Within r2SCAN+rVV10, GdCrB4 (Pbam, orthorhombic) is found to have a shear modulus of 210 GPa and a Young's modulus of 468 GPa.
Ag2CdSiSe3S (P1, triclinic) was studied in r²SCAN, where its shear modulus equals 13 GPa and its Young's modulus equals 36 GPa.